DFT results

Task: estimate the r2SCAN result for L12 TiCo3 (under 16 GPa) (remark: doubtful).
Answer: D(E) averaged from about 0.2 eV below to about 0.2 eV above EF 0.781 states/eV per atom, Fermi velocity averaged over the Fermi surface 3.087 10⁵ m/s, spin polarization near the Fermi level -89.76 % and largest on-site spin moment 1.183 Bohr magnetons

Task: estimate the LDA result for Ag2 Cu1 Sn1 (P2_1/m) (remark: doubtful: the k-mesh, or the interpolation on it, may be too coarse).
Answer: D(E) averaged from about 0.2 eV below to about 0.2 eV above EF 0.260 states/eV per atom

Q: What does PBEsol give for ZrNb2N3 (P-3m1) (at 4 GPa)?
A: The D(E) averaged from about 0.2 eV below to about 0.2 eV above EF is 0.397 states/eV per atom.

Q: What does LDA give for HfTiSi2 (P21/m) (+2% uniaxial strain along [010])?
A: The D(E) averaged from about 0.2 eV below to about 0.2 eV above EF is 0.257 states/eV per atom, the strain energy per atom is 3.789 meV/atom and the axial stress under uniaxial loading (tensile positive) is 4.133 GPa.

Task: estimate the WC result for Hf7 Sr1 (Pmm2) (+0.75% (001) biaxial strain).
Answer: D(E) averaged from about 0.2 eV below to about 0.2 eV above EF 0.863 states/eV per atom

Task: estimate the GFN1-xTB (tight binding) result for C2 Ge2 Pb1 Si3 (Cmm2) (ε_[001] = -1%, uniaxial).
Answer: D(E) averaged from about 0.2 eV below to about 0.2 eV above EF 0.257 states/eV per atom, strain energy per atom 0.695 meV/atom and axial stress under uniaxial loading (tensile positive) -1.099 GPa

Q: What does rev-vdW-DF2 give for PbGe2C (P3m1)?
A: The D(E) averaged from about 0.2 eV below to about 0.2 eV above EF is 0.458 states/eV per atom and the Fermi velocity averaged over the Fermi surface is 5.540 10⁵ m/s.

Q: What does LDA give for Nb1 Sc1 Se2 Te2 (P-6m2) (with the lattice vectors of YNbSe2Te2)?
A: The D(E) averaged from about 0.2 eV below to about 0.2 eV above EF is 0.981 states/eV per atom.